diffusion of the interstitial Cu along the Σ13 (320)[001] symmetric tilt grain boundary in rock-salt TiN / RPBE (remark: not checked against measurements) / segregation energy from the same defect in bulk TiN (negative if bound): -6.34 eV